Computed values

* rutile hafnium dioxide (space group P42/mnm), ε_biax = +2.4% in the (001) plane: HSE06@PBE computed minimum direct band gap 5.590 eV [expt.: unstrained HfO2 (phase not stated): smallest direct gap = 5.9 eV]
* BaSrTi2O6 (space group Pm), at 3 GPa: PBEsol a-axis lattice constant 3.927 Å, b-axis length 3.911 Å, unit-cell edge length c 7.838 Å, mass density 5.748 g/cc, ⟨d_NN⟩ 2.068 Å, d_min(Sr–first shell) 2.663 Å
* AuCuIn2Sn4 (space group P-3m1): PBE+D3 mean density of states in a window of roughly ±0.2 eV centred on E_F 0.360 states/eV per atom
* Sn3Si7 (space group R3m), -1.6% biaxial strain in the (0001) plane: r2SCAN perpendicular strain ε_⊥ along the (0001) normal 0.692 %